Simulation summary

According to r2SCAN+rVV10, C13H16O5 [C2] has an electron DOS effective mass of 6.0 mₑ, a N_C (300 K) of 3.7e+20 per cm³, a splitting between the lowest and second-lowest conduction bands of 0.10 eV, an effective mass of a hole (m*_h) of 8.9 mₑ, a hole DOS effective mass of 7.3 mₑ and an effective density of states for holes at T = 300 K of 4.9e+20 per cm³.
At the r2SCAN meta-GGA level, the 121Sb nuclear gamma resonance (NGR) spectrum of yttrium platinum antimonide (YPtSb) [F-43m] shows a δ(Sb) relative to InSb of 1.49 mm/s and a quadrupole coupling eQV_zz at the Sb site of 0.00 mm/s.
At the r2SCAN meta-GGA level, IrIn2BiO8 [Cmmm] shows an elastic stiffness C11 of 397 GPa, an elastic stiffness C12 of 27.0 GPa, an elastic stiffness C13 of 136 GPa, an elastic stiffness C22 of 266 GPa, an elastic stiffness C23 of 119 GPa and an elastic stiffness C33 of 394 GPa.
According to r2SCAN+rVV10 shifted to the HSE06 gap, TcCsHBr6 [P-1] has a RI (long-wavelength limit) of 2.13, a high-frequency dielectric constant of 4.56, a RI at 589 nm of 2.33, a static electronic birefringence of 0.238, a birefringence Δn at 589 nm of 0.324 and a direct optical absorption onset E_onset at 1 μm⁻¹ of 2.52 eV.
According to r2SCAN meta-GGA, Al2Sr3Ge4 [C2/m] has a DOS(E_F) of 0.39 per eV per atom.
According to r2SCAN+rVV10, SrLa2PuAs4 [P2/m] has an electronic density of states N(E_F) with SO coupling of 0.27 per eV per atom.
At the HSE06 hybrid DFT level, C16H14N2NiO5 [P-1] shows a computed minimum direct band gap of 3.45 eV.
According to r2SCAN meta-GGA, LiCuO [I4/mmm] has an effective mass of electrons of 0.63 mₑ.
According to r2SCAN+rVV10 shifted to the HSE06 gap, K5FrBr6 [C2/m] has a RI (long-wavelength limit) of 1.62, a high-frequency dielectric constant of 2.63, a RI at 589 nm of 1.65, a static electronic birefringence of 0.001, a birefringence Δn at 589 nm of 0.001 and a V_d of 38.
At the r2SCAN+rVV10 level, PuNa2CsCl6 [R3] shows an electron DOS effective mass of 15 mₑ, a N_C (300 K) of 1.5e+21 per cm³, an energy separation to the next conduction band of the same spin of 0.05 eV, an energy distance to the bottom of the conduction band of opposite spin of 1.65 eV, a hole DOS effective mass of 24 mₑ and an effective density of states for holes at T = 300 K of 3e+21 per cm³.
According to r2SCAN+U, HfCrF6 [I4/mmm] has an electron DOS effective mass of 5.2 mₑ, a N_C (300 K) of 2.9e+20 per cm³, an energy separation to the next conduction band of the same spin of 1.18 eV, an effective mass of a hole (m*_h) of 3.0 mₑ, a hole DOS effective mass of 6.5 mₑ and an effective density of states for holes at T = 300 K of 4.2e+20 per cm³.
At the r2SCAN+rVV10 level, C12H24CdCl6N4O2 [P-1] shows a ⟨q_Bader⟩(N) of -1.25 e, a ⟨q_Bader⟩(H) of 0.34 e, a ⟨q_Bader⟩(Cd) of 1.21 e, a ⟨q_Bader⟩(C) of 0.21 e, a ⟨q_Bader⟩(O) of -1.22 e and a ⟨q_Bader⟩(Cl) of -0.73 e.